DFT results

[HSE06] ThAsTe (space group P4/nmm): calculated band gap including spin-orbit coupling = 0.00 eV